Computed values

crystal  space group  case  theory  result  experiment
Zn₂PtNi  Pbcm  NM calculation  r2SCAN+rVV10  calculated band gap 0.0 eV  -
VTiF₆  R3  -  r2SCAN+U  formation energy -3.3 eV per atom  -
NaAsS₂  P2₁/c  -  r2SCAN  density 2.84 g/cm³; energy above competing phases -40 meV/atom; cohesive energy 3.18 eV/atom  density 2.86 g/cm³ (monoclinic, directly measured density)
WCl₄  P2₁/c  -  a test of r2SCAN+U+rVV10's magnetic order (no splitting calculated)  mean altermagnetic splitting in HSE06 0.000 eV  -
Fe₂CoGeO₆  R3  start: HSE06  spin-polarised G₀W₀@HSE06  margin from the conduction edge up to the lowest empty d level by G0W0 from HSE06 0.00 eV  -
Rh₆LiSiP₃  P-6m2  -  r2SCAN  shear modulus 69 GPa; Young's modulus 188 GPa  -
PbGeF₈  I4₁/amd  -  r2SCAN  formation energy -2.3 eV per atom  -
wurtzite-derived ZnSiN₂  -  -  r2SCAN  volume 10 Å³ per atom  -